We ran PBEsol on Pb2HgS2Te [I-4m2] and found that its mh* (harmonic average over directions) is 0.515 m_0.
When TlAgPtF6 [P312] is calculated with r2SCAN, the mh* (harmonic average over directions) is 4.531 m_0, the GH is 4.84 GPa, the Hill-averaged Young's modulus is 13.67 GPa, the stiffness matrix element C11 is 50.68 GPa and the stiffness matrix element C12 is 45.20 GPa.
We ran PBEsol on KZnAs [P63/mmc] and found that its mh* (harmonic average over directions) is 0.080 m_0.
We ran r2SCAN+D3(BJ) on C7H3IN4 [P21] (1.5 GPa) and found that its mh* (harmonic average over directions) is 1.552 m_0.
We ran PBEsol on CsRb2MnO4 [I-4] (remark: doubtful) and found that its mh* (harmonic average over directions) is 5.520 m_0.
We ran r2SCAN on Ag2CdGeSSe3 [P1] and found that its mh* (harmonic average over directions) is 0.245 m_0 and its total-energy difference E − E(ordered Cm) is 1.112 meV/atom.
When Sr2CaGa2P4 [P1] (+1% uniaxial strain along [100]) is calculated with PBEsol, the mh* (harmonic average over directions) is 0.306 m_0, the strain energy is 0.384 meV/atom and the longitudinal stress in uniaxial tension (+) or compression (−) is 0.582 GPa.
When Sc2S2Te [Immm] is calculated with AM05, the mh* (harmonic average over directions) is 0.252 m_0.
We ran rev-vdW-DF2 on lead monoselenide (PbSe) [Cmcm] (remark: doubtful) and found that its mh* (harmonic average over directions) is 0.170 m_0. In the lab, PbSe (Fm-3m) shows a hole mass of 0.34 m_e (weighted average).
When Ge2ZrSnO6 [Pm] is calculated with PBEsol, the mh* (harmonic average over directions) is 1.173 m_0.
When CsBe4As3 [P4/mmm] is calculated with PBEsol, the mh* (harmonic average over directions) is 0.245 m_0.
We ran r2SCAN on Cs2GeClBr3 [Immm] (under biaxial strain of -1% in the (001) plane) and found that its mh* (harmonic average over directions) is 0.177 m_0, its strain energy is 1.235 meV/atom and its mean in-plane normal stress in the tension-positive convention is -0.490 GPa.
We ran r2SCAN on wurtzite magnesium selenide [P63mc] (under uniaxial strain of -1.5% in the [11-20] direction) and found that its mh* (harmonic average over directions) is 0.624 m_0, its strain energy is 0.943 meV/atom and its longitudinal stress in uniaxial tension (+) or compression (−) is -0.760 GPa.
When K2Ga2As3 [P21/c] (+0.75% uniaxial strain along [100]) is calculated with r2SCAN, the mh* (harmonic average over directions) is 0.406 m_0, the strain energy is 0.326 meV/atom and the longitudinal stress in uniaxial tension (+) or compression (−) is 0.524 GPa.
We ran r2SCAN on ordered Mg0.5Cd0.25Zn0.25Te [Cm] and found that its mh* (harmonic average over directions) is 0.326 m_0.
We ran PBEsol on silver(I) dicyanamide (AgC2N3) [Pnma] (under biaxial strain of +3% in the (001) plane) (remark: doubtful) and found that its mh* (harmonic average over directions) is 1.153 m_0.